First-principles data

ZnMg$_{5}$O$_{6}$ (Cm, monoclinic); GGA-PBEsol; direction-averaged hole mass m$_{h}$ (harmonic mean): 2.512 m0